Q: What does r2SCAN shifted to the HSE06 gap give for Na3PO4·3H2O in R3?
A: The refractive index at 589 nm (across c) is 1.52 and the refractive index at 589 nm (along c) is 1.54.